r2SCAN+rVV10//rev-vdW-DF2 gives CH₃C(CH)OH(a) → CH₂C(CH)OH(a) + H(a) on the Cu(111) facet (remark: not checked against measurements) a reaction energy (each species adsorbed separately) of 0.38 eV.
RPBE//rev-vdW-DF2 predicts that the reaction CHCCHCHC* → CCHCHC* + CH* on Si-terminated C49-TiSi2(021) (axes a < c < b) (remark: not checked against measurements) has a reaction energy (each species adsorbed separately) of -0.13 eV.
rev-vdW-DF2 gives Al–CH₃ bond cleavage in adsorbed Al(CH₃) to give adsorbed fragments on Mo(111) (remark: this method puts whole depositions too far uphill) a reaction energy (each species adsorbed separately) of -0.21 eV.
HSE06-D3(BJ)//r2SCAN+rVV10 gives the reaction pyridine → C5H4N* + H* (by C-H scission) on Cu2O(100) with 5.6 bridging OH per nm² (a model of copper's native oxide) (1.43 nm² cell) (remark: not checked against measurements) a reaction energy (from the separated reactants to the adsorbed products, with the surface annealed) of -0.35 eV.
r2SCAN+rVV10//rev-vdW-DF2 gives the reaction Ti(C2H5)I3* + H* → TiI3* + C2H6* on Al-terminated γ-TiAl(110) (remark: this method puts whole depositions too far uphill; the slab's lower magnetic state isn't used) a reaction energy (each species adsorbed separately) of 0.04 eV.
r2SCAN+rVV10 predicts that the reaction MeSH → SMe* + H* (by S-H scission; MeSH = methanethiol) on OH-terminated amorphous Al₂O₃ (7.2 OH nm⁻²) (A = 1.11 nm² per cell) (remark: not checked against measurements; one patch of a glass that a learned potential made; the slab has a lower form) has a reaction energy (from the separated reactants to the adsorbed products) of -0.39 eV.
r2SCAN+rVV10//rev-vdW-DF2 gives the reaction SiCH3* → CH3* + Si* on Si-terminated ZrSi2(021) (axes c < a < b) (remark: not checked against measurements) a reaction energy (each species adsorbed separately) of -0.25 eV.
optB88-vdW//rev-vdW-DF2 predicts that conversion of the ring species cyclo[C(CH₂CH₃)CH₂CH₂CH₂CH₂CH₂]* to cyclo[C(CH₂CH₃)CH₂CH₂CH₂CH₂CH]* with release of H* onto Ru(0001) (remark: not checked against measurements) has a reaction energy (each species adsorbed separately) of -0.48 eV.